Simulation summary

Crystal	Symmetry	System	Method	Remark	Result
4H-carborundum	P63mc, no. 186	Si_C-B_C associate, 4H polytype, charge 0, spin 1/2, on the quasi-cubic site of C and the quasi-cubic site of C, about C1 symmetry, nucleus: Si with 3 C at 1.88 to 1.89 Å and 1 B at 1.98 Å, 1.98 Å from the atom with the most spin	HSE	-	Voronoi spin population of the atom 0.086 electrons; spin-up minus spin-down s occupation in the atom's PAW sphere 0.009 electrons; l = 1 component of the spin population in the atom's PAW sphere 0.043 electrons; d-orbital spin population in the atom's PAW sphere 0.010 electrons
monoclinic HfO2 (100) twin boundary, Y on Hf site	-	substituting for Hf 1.1 Å from the boundary plane, charge -1, one solute atom per 1.10 nm²	r²SCAN	not checked against measurements; no finite-size charge correction	E_seg relative to a substitutional site in bulk HfO2 (negative if bound) -0.06 eV
H interstitial near the o-Hf0.5Zr0.5O2(100)/a-Al2O3 interface	-	5.4 Å into the amorphous Al2O3 from interface 2, bonded to 1 O at charge +1, bonded to 2 Al at charge -1	HISS	one site in one model; shallow levels aren't counted; its depth differs with its charge	stable charge state with the Fermi level at the VBM of orthorhombic Hf0.5Zr0.5O2 1 e; favoured charge state with the Fermi level at the conduction band edge of orthorhombic Hf0.5Zr0.5O2 -1 e
gas-phase conversion of ReCl5 to Re(SiH3)Cl4 via silylation by SiH4 with release of HCl	-	-	ωB97M-V//ωB97X-D3(BJ)	not checked against measurements; strong spin-orbit coupling is left out	enthalpy of reaction at 298 K 19.8 kJ/mol; ΔGr at 1 bar and 100 °C 11.2 kJ/mol; ΔGr at 1 bar and 200 °C 9.4 kJ/mol; ΔGr at 1 bar and 300 °C 7.5 kJ/mol; ΔGr at 1 bar and 400 °C 5.6 kJ/mol